Crystal	Space group	System	Theory	Remark	Result
cubic AlGa3P4	No. 215	point defect Mn_{Ga}, chemically ordered alloy	r2SCAN	-	manganese Bader net charge at a total defect charge of +1 0.98 e; manganese Bader net charge at a total defect charge of 0 1.01 e; manganese Bader net charge at a total defect charge of -1 1.00 e
cubic Zn7MgSe8	No. 216	point defect Mn_{i}, chemically ordered alloy	r2SCAN	-	manganese Bader net charge at a total defect charge of +2 1.05 e; manganese Bader net charge at a total defect charge of +1 0.84 e
(10-14)-oriented MnCl2 surface	-	top Mn atom (originally bonded to 5 Cl) carrying 1 Me2amd (the surface has 1 Cl fewer; Me2amd = N,N'-dimethylacetamidinate), 1.58 nm² surface cell	r2SCAN+rVV10	-	q_Bader(Mn) 1.43 e; overall QTAIM (Bader) charge of the ligands -0.60 e; Δz of the Mn atom (positive outward) 0.42 Å; shortest bond length between the Mn atom and the surface 2.50 Å; number of bonds still linking the Mn atom to the surface 4
o-HfO2	No. 29	point defect Mn_{i}	r2SCAN	this charge state isn't settled	manganese Bader net charge at a total defect charge of +5 1.91 e; manganese Bader net charge at a total defect charge of +1 0.95 e; manganese Bader net charge at a total defect charge of 0 0.65 e
A-La2O3	-	point defect Mn_{i}	r2SCAN	this charge state isn't settled	manganese Bader net charge at a total defect charge of -4 -0.36 e; manganese Bader net charge at a total defect charge of -5 -0.57 e
tetragonal AlInP2	No. 115	point defect Mn_{i}	r2SCAN	-	manganese Bader net charge at a total defect charge of +2 0.94 e; manganese Bader net charge at a total defect charge of +1 0.76 e; manganese Bader net charge at a total defect charge of 0 0.58 e
ZrHfO4	No. 65	point defect Mn_{Hf}	r2SCAN	this charge state isn't settled	manganese Bader net charge at a total defect charge of +3 2.14 e; manganese Bader net charge at a total defect charge of 0 2.04 e; manganese Bader net charge at a total defect charge of -1 1.87 e; manganese Bader net charge at a total defect charge of -2 1.57 e